a freestanding anatase-phase (I41/amd) TiO2 nanosheet with (100) faces and 8 cation layers (nothing adsorbed on either face) was studied in one-shot HSE06 on r2SCAN+rVV10 orbitals and geometries (remark: not checked against measurements; these methods wrongly put other TiO2 phases below rutile), where its relative energy with respect to the bulk rutile phase (P42/mnm) equals 102.6 meV per cation and its bulk energy difference ΔE (parent crystal minus P42/mnm rutile) equals -90.5 meV per cation.